Q: What does r2SCAN give for Sn migration by the interstitial mechanism in HfB2 in P6/mmm?
A: The magnetic moment of Sn (in the lowest state) is 0 μB, the relaxation volume (in the lowest state) is 32.5 Å³, the shortest Sn-B distance (in the lowest state) is 2.11 Å and the shortest Sn-Hf distance (in the lowest state) is 2.65 Å.